Simulation summary

α-cristobalite SiO₂(101) with a single-silanol density of 4.9 nm⁻², reaction O-WF5* + MeOH → O-WF4(OMe)* + HF (co-reactant's ligand exchange; following O-H* + WF6 → O-WF5* + HF; the grafted W is bonded to one O of the surface), cell area 1.63 nm² by RPBE//r2SCAN+rVV10 (remark: not checked against measurements) → adsorption energy before reaction (negative if bound) -0.42 eV, reaction energy (from the separated reactants to the separated products) 0.02 eV, reaction energy (from the separated reactants to the adsorbed products, before desorption) -0.09 eV, desorption energy of the gaseous product 0.11 eV